DFT results

Compound & Symmetry & Case & Theory & Result \\
\hline
ordered GaSb$_{0.25}$As$_{0.75}$ & P$\bar{4}$3m & keeping the In$_{4}$SbAs$_{3}$ lattice & r2SCAN & G$_{H}$ 27.80 GPa; VRH-averaged elastic modulus E 55.98 GPa; elastic tensor component C$_{11}$ 51.65 GPa; elastic tensor component C$_{12}$ 2.55 GPa; elastic tensor component C$_{44}$ 30.20 GPa; VRH Poisson's ratio 0.007 \\
Mg$_{2}$AsI & R3m & - & PBEsol & G$_{H}$ 9.26 GPa; VRH-averaged elastic modulus E 24.63 GPa; elastic tensor component C$_{11}$ 56.72 GPa; elastic tensor component C$_{12}$ 31.65 GPa; elastic tensor component C$_{13}$ 9.61 GPa \\
InGaAl2Sb4 & P-42m & - & MACE-MPA-0+D3(BJ) (machine-learned potential) & G$_{H}$ 22.69 GPa; VRH-averaged elastic modulus E 59.74 GPa; elastic tensor component C$_{11}$ 73.45 GPa; elastic tensor component C$_{12}$ 46.12 GPa; elastic tensor component C$_{13}$ 44.86 GPa; elastic tensor component C$_{33}$ 70.36 GPa \\
zinc blende Si$_{0.5}$Ge$_{0.5}$ & F$\bar{4}$3m & - & optB88-vdW & G$_{H}$ 55.94 GPa; VRH-averaged elastic modulus E 132.9 GPa; relative energy E$_{rel}$ (reference: Cm structure) 20.02 meV per atom; VRH Poisson's ratio 0.188; Vickers hardness predicted by an empirical model 8.447 GPa \\